cobalt (space group P63/mmc), step edge parallel to [1-210] (vicinal tilt toward (10-10)) between (10-11) terraces, unreconstructed, terrace ending in a close pair of planes, one layer high, from the vicinal (40-43) surface with terraces 17.0 Å wide, second lowest-energy edge termination in PBEsol, whose least coordinated atom is Co with 6 neighbours by DFT-PBEsol (remark: the same calculation in r2SCAN+rVV10 missed its lab check; depends on the convention for the terraces' area, here their perpendicular projection) → step energy per repeat unit along the edge 497 meV, step line energy 202.3 meV/Å